Computed values

When Si-site Co (Co_Si) in zinc-blende GeSi (an ordered alloy, charge 0, spin 1/2, about C3v symmetry, nucleus: Co with 4 Ge at 2.35 to 2.40 Å, part of the defect and with the most spin) is calculated with PBEsol on HSE06 geometries (remark: not checked against measurements; another electronic state than HSE06's; may be spin-contaminated), the ⁵⁹Co nuclear quadrupole coupling constant is -54.4 MHz. When Co on Zr's site in monoclinic ZrO2 (space group P21/c) (charge +2, spin 5/2, about C1 symmetry, nucleus: Co with 6 O at 1.73 to 2.18 Å, part of the defect and with the most spin) is calculated with r2SCAN on HSE06 geometries (remark: not checked against measurements; a lower, rearranged state exists; the ground state is unsure), the ⁵⁹Co nuclear quadrupole coupling constant is 133 MHz. When a substitutional Co atom (Co_C) in cubic diamond (C) (charge 0, spin 1/2, about C2v symmetry, nucleus: Co with 4 C at 1.73 to 1.75 Å, part of the defect and with the most spin) is calculated with HSE06 (remark: not checked against measurements), the ⁵⁹Co nuclear quadrupole coupling constant is -164 MHz and the ηQ is 0.27.